| crystal | space group | case | theory | remark | energy of substitution [eV] |
|---|---|---|---|---|---|
| TaTi5 | P-62m | hafnium-for-tantalum substitution, substituted fraction x = 1/6 | r²SCAN+SOC | doubtful: it includes the strain energy of another functional's geometry | -0.2 |